compound & space group & system & theory & remark & result \\
\hline
Mg3Al14O24 & Cm, #8 & O-site Cl, site 2a at 0.27 0 0.63, in the growth that favours it most & r²SCAN with HSE06 band edges & further charges may be stable & formation energy for EF in the middle of the band gap 0.85 eV \\
scheelite zirconium germanate(1 0 1) surface & - & ZrO-terminated, with O beneath & r2SCAN & - & specific surface energy 1.71 J m-2 \\
LiGeBO4 & I-4, #82 & B-site Be, in the growth that favours it most & r²SCAN with HSE06 band edges & further charges may be stable & formation energy E_f of the defect with charge 0 for a Fermi level at the top of the valence band 2.43 eV; formation energy E_f of the defect with charge -1 for a Fermi level at the top of the valence band 4.13 eV \\
Ba(PF6)F & P-1 & interstitial Li, in the growth that favours it most & r²SCAN with HSE06 band edges & further charges may be stable & formation energy for EF in the middle of the band gap 0.58 eV \\
Ca3Cu2Zn2As4 & P-3m1, #164 & Ca-site Dy, site 1a at 0 0 0 & r²SCAN with HSE06 band edges & - & number of unpaired non-4f electrons (q = +1) 0.00; number of unpaired non-4f electrons (q = 0) 1 \\
SrZnPF & P4/nmm & (100) surface, ending in SrZnPF over SrZnPF, from the bulk band edges & r2SCAN & - & VBM depth below vacuum 3.83 eV \\
hexagonal La2O3 & P-3m1 & interstitial H next to interstitial O & r2SCAN & the host may rearrange around H_i–O_i(-3); H_i–O_i(-3) may not be converged & (1−/3−) CTL above the VBM 2.95 eV \\
Ge (germanium) & - & substitutional B dopant & HSE06 & shallow levels aren't counted & only thermodynamically stable charge state -1 e \\
4H-silicon carbide & - & Be–Sc complex (Be_Si–Sc_Si) & HSE06 & Be_Si–Sc_Si(+1) can rearrange into a lower defect; Be_Si–Sc_Si can rearrange into a lower defect & (1+/0) CTL above the VBM 0.39 eV; donor ionization energy (1+/0) 2.75 eV \\
SmAg2Si2(1 1 2) surface & I4/mmm, #139 & Si-terminated, with SmAg2 beneath & r2SCAN & - & perpendicular relaxation of the outermost silicon atoms away from the slab's central plane 0.05 Å \\
Cr5S8 & C2/m & (001) surface, ending in 2 S over 2 Cr & r2SCAN & - & work function Φ 6.00 eV \\
LaCuO2(10-12) surface & P6_3/mmc, #194 & terminated by half a plane of O, with half a plane of O and CuO beneath, from the bulk band edges & HSE06 & - & conduction band minimum below the vacuum level 1.62 eV \\
Cd3BeS4 & P-43m, #215 & Cd vacancy defect & r²SCAN with HSE06 band edges & further charges may be stable & (4+/2+) CTL above the VBM 0.13 eV; (4+/2+) CTL below the CBM 2.63 eV; (1−/2−) CTL above the VBM 1.39 eV; (1−/2−) CTL below the CBM 1.37 eV \\
PbIBr (lead bromide iodide) & Pnma, #62 & Br antisite on the I site, in the growth that favours it most & r²SCAN+rVV10 with HSE06 band edges & - & formation energy E_f of the defect with charge 0 for a Fermi level at the top of the valence band 0.08 eV \\
Ag(AsF6)2 & P-1 & (001) surface, ending in F over F and AsF, from the bulk band edges & HSE06 & The electron affinity lies outside the usual range, so it may be wrong & conduction band minimum below the vacuum level 8.78 eV \\
ordered BeGe0.5Si0.5As2 & I-4, #82 & Be-site Al, site 2c at 0 0.5 0.25 & r²SCAN with HSE06 band edges & - & (1+/0) CTL above the VBM 1.22 eV; donor ionization energy (1+/0) 0.03 eV \\
Mg2HgCdSe4 & I-42m & Se vacancy, in the growth that favours it most & r²SCAN+rVV10 with HSE06 band edges & further charges may be stable & formation energy for EF in the middle of the band gap 2.07 eV \\
ordered Zr0.75Ti0.25Zn2(10-11) surface & R3m, #160 & Zr-terminated, with 3 Zn and Ti beneath & r2SCAN & - & work function Φ 3.89 eV \\
Ba2NH (barium nitride hydride) & R-3m, #166 & N-site Si & r²SCAN with HSE06 band edges & - & full width at half maximum of the emission band at 300 K for hole capture at charge -1 0.39 eV \\
BaAs2O6(0 2 1) surface & C2/c, #15 & terminated by 3 O, with O beneath & r2SCAN & - & calculated Eg,surf 3.49 eV \\
baddeleyite (zirconia) & - & Ge–La complex (Ge_Zr–La_Zr) & PBE0 & the host may rearrange around Ge_Zr–La_Zr(+1) & (2+/1+) CTL above the VBM 0.65 eV; (1+/0) CTL above the VBM 0.68 eV \\
baddeleyite-type hafnium oxide & - & C–La complex (C_O–La_Hf) & HSE06 & - & binding energy (Fermi energy at mid-gap, positive = bound) 1.53 eV; binding energy (Fermi energy at the conduction band edge, positive = bound) -0.91 eV; binding energy (neutral pair from neutral constituents, positive = bound) 3.30 eV \\
Eu3Al2P4(0 0 1) surface & C2/c, #15 & Eu-terminated, with Al beneath & r2SCAN & - & work function Φ 2.20 eV \\
MgGeN2 & Cm & Sb on Ge's site, site 2a at 0.5 0 0.51, in equilibrium with the phases into which the crystal would decompose & r²SCAN with HSE06 band edges & further charges may be stable & formation energy for EF in the middle of the band gap 1.93 eV \\